With HSE06, we obtain for amorphous Si0.39Y0.39Ta0.22O1.322N0.395 (remark: a learned potential made the glass) a computed E_g including tail states of 4.04 eV.
With r²SCAN, we obtain for amorphous (Al2O3)0.362(SiO2)0.551(La2O3)0.087 (remark: a learned potential made the glass) a computed E_g including tail states of 4.34 eV.
With HSE06, we obtain for amorphous (La2O3)0.455(Al2O3)0.364(SiO2)0.182 (remark: a learned potential made the glass) a computed E_g including tail states of 5.31 eV.
Calculations on amorphous (SiO2)0.553(MgO)0.271(La2O3)0.118(Al2O3)0.059 with HSE06 (remark: a learned potential made the glass) yield a computed E_g including tail states of 5.54 eV.